Calculated properties

| Compound | Symmetry | Case | Functional | Remark | Result |
|---|---|---|---|---|---|
| HfZrO4 | Pmmn | +0.8% uniaxial strain along [100] | DFT (PBEsol) | - | volume 11 A^3/atom |
| Pb2TiSnO6 | Fm-3m | uniaxial [110] strain of +2% | BLYP | - | volume 14 A^3/atom |
| BaPbSn2O6 | Pm | - | DFT (PBE) | - | calculated energy gap 0.8 eV |
| ZrNbN2 | R-3m | - | PET-OMat-S (machine-learned potential) | - | E_form -1.4 eV/atom |
| CdSiMoO6 | P312 | - | DFT (PBEsol) | - | volume 11 A^3/atom |
| Ca2TiMnO6 | P4/mmm | - | DFT (LDA) | not the ground state | volume 11 A^3/atom |
| GeSi3O8 | Cmmm | under biaxial strain of -0.8% in the (001) plane | DFT (LDA) | - | harmonic average of the effective mass of holes over crystal directions 1.181 m0; strain energy 1.759 meV per atom; mean in-plane normal stress in the tension-positive convention -4.377 GPa |
| KRb3Ni2O4 | Amm2 | under biaxial strain of -1.2% in the (001) plane | hybrid DFT (HSE06) | - | net spin moment 0.4 μ_B/atom |